Computed values

Within r2SCAN, an H atom (of a hydroxyl; nearest O at 0.970 and 2.34 Å; its O has Ga at 2.05 Å (which has 4 O), Zn at 2.07 Å (4 O), In at 2.28 Å (5 O)) at interstitial H (charge -1; as a hydroxyl; nearest metals Ga at 2.3 Å, Zn at 2.3 Å, In at 2.6 Å, Ga at 2.8 Å and Ga at 3.0 Å) in non-crystalline In–Ga–Zn oxide with [In]:[Ga]:[Zn] = 1:2:1 (remark: such values missed their lab check, which had only other elements; a learned potential made the glass; it may ionize in a larger cell; metals trap two of the electrons, and in HSE06 such forms are almost never as stable as charge +1) is found to have a ²H quadrupole coupling C_Q (eQV_zz/h) of 0.289 MHz and an electric-field-gradient (EFG) asymmetry η of 0.04.

Within LAK on r2SCAN geometries, an H atom (of a hydroxyl; nearest O at 0.993 and 1.71 Å; its O has Ga at 1.87 Å (which has 4 O), In at 2.19 Å (6 O), In at 2.60 Å (5 O)) at interstitial H (charge +1; as a hydroxyl; nearest metals Ga at 2.3 Å, Ga at 2.6 Å, In at 2.7 Å, Ga at 2.9 Å and Ga at 3.1 Å) in amorphous InGaZnO4 of low density (4.75 g/cm³) (remark: such values missed their lab check, which had only other elements; a learned potential made the glass; includes a lasting rearrangement of the glass) is found to have a ²H quadrupole coupling C_Q (eQV_zz/h) of 0.210 MHz and an electric-field-gradient (EFG) asymmetry η of 0.09.

Within HSE06 on r2SCAN geometries, an H atom (of a hydroxyl; nearest O at 1.013 and 1.62 Å; its O has Ga at 1.97 Å (which has 4 O), Zn at 2.00 Å (4 O), Zn at 2.08 Å (4 O)) at interstitial H (charge +1; as a hydroxyl; nearest metals Ga at 2.5 Å, Zn at 2.6 Å, Zn at 2.6 Å, Zn at 2.7 Å and Zn at 2.7 Å) in non-crystalline In–Ga–Zn oxide with [In]:[Ga]:[Zn] = 1:3:2 (remark: such values missed their lab check, which had only other elements; a learned potential made the glass) is found to have a ²H quadrupole coupling C_Q (eQV_zz/h) of 0.163 MHz and an electric-field-gradient (EFG) asymmetry η of 0.04.

Within LAK on r2SCAN geometries, an H atom (neighbours Ga at 1.58 Å (which has 3 O); nearest O at 2.52 and 2.66 Å) at an O vacancy holding one H (charge -1; as H on metal; the missing O was bonded to 1 In, 1 Ga and 2 Zn; nearest metals In at 1.4 Å, In at 2.1 Å, In at 2.1 Å, Zn at 3.0 Å and Ga at 3.4 Å) in non-crystalline In–Ga–Zn oxide with [In]:[Ga]:[Zn] = 4:2:3 (remark: such values missed their lab check, which had only other elements; a learned potential made the glass; metals trap two of the electrons, and in HSE06 such forms are almost never as stable as charge +1) is found to have a ²H quadrupole coupling C_Q (eQV_zz/h) of 0.069 MHz and an electric-field-gradient (EFG) asymmetry η of 0.05.

An H atom (neighbours In at 1.88 Å (which has 5 O); nearest O at 2.68 and 2.91 Å) at an O vacancy holding two H (charge 0; as two H on metals; the missing O was bonded to 3 In and 1 Zn; nearest metals In at 1.9 Å, In at 2.5 Å, In at 2.5 Å, Zn at 2.6 Å and In at 3.6 Å) in amorphous In-Ga-Zn oxide (In:Ga:Zn = 5:1:3) was studied in r2SCAN (remark: such values missed their lab check, which had only other elements; a learned potential made the glass), where its ²H quadrupole coupling C_Q (eQV_zz/h) equals 0.034 MHz and its electric-field-gradient (EFG) asymmetry η equals 0.10.

An H atom (neighbours Ga at 1.54 Å (which has 4 O); nearest O at 2.58 and 2.59 Å) at an O vacancy holding one H (charge -1; as H on metal; the missing O was bonded to 3 Ga; nearest metals Ga at 1.4 Å, Ga at 1.6 Å, Ga at 2.2 Å, Ga at 3.4 Å and Zn at 3.4 Å) in amorphous Ga-Zn oxide (Ga:Zn = 2:1) was studied in HSE06 on r2SCAN geometries (remark: such values missed their lab check, which had only other elements; a learned potential made the glass; metals trap two of the electrons, and in HSE06 such forms are almost never as stable as charge +1), where its ²H quadrupole coupling C_Q (eQV_zz/h) equals 0.078 MHz and its electric-field-gradient (EFG) asymmetry η equals 0.01.

Within r2SCAN, an H atom (neighbours Ga at 1.67 Å (which has 4 O), Zn at 1.68 Å (4 O); nearest O at 2.42 and 2.63 Å) at interstitial H (charge -1; as H on metal; nearest metals Ga at 1.7 Å, Zn at 1.7 Å, In at 3.0 Å, Ga at 3.0 Å and In at 3.2 Å) in non-crystalline In–Ga–Zn oxide with [In]:[Ga]:[Zn] = 2:2:1 (remark: such values missed their lab check, which had only other elements; a learned potential made the glass; usually not the lowest form at this charge; includes a lasting rearrangement of the glass) is found to have a ²H quadrupole coupling C_Q (eQV_zz/h) of 0.063 MHz and an electric-field-gradient (EFG) asymmetry η of 0.52.

Within HSE06 on r2SCAN geometries, an H atom (neighbours In at 1.91 Å (which has 5 O), In at 2.09 Å (5 O); nearest O at 2.55 and 2.90 Å) at interstitial H (charge -1; as H on metal; nearest metals In at 1.9 Å, In at 2.1 Å, In at 3.6 Å, In at 3.7 Å and In at 3.8 Å) in amorphous In-Zn mixed oxide with a molar In-to-Zn ratio of 2:1 (remark: such values missed their lab check, which had only other elements; a learned potential made the glass; usually not the lowest form at this charge) is found to have a ²H quadrupole coupling C_Q (eQV_zz/h) of 0.035 MHz and an electric-field-gradient (EFG) asymmetry η of 0.60.